First-principles data

ScNi2Si2 (space group No. 139) by r2SCAN meta-GGA → density of electronic states g(E) within roughly 0.2 eV on either side of the Fermi level 0.684 states/eV per atom, polarization-averaged intraband plasma energy 5.123 eV, unscreened plasma energy in the basal plane 4.470 eV, Drude plasma energy ħω_p along the c axis 6.228 eV, direction-averaged ρλ 9.074 10⁻¹⁶ Ω m², ρ0λ within the basal plane 11.29 10⁻¹⁶ Ω m²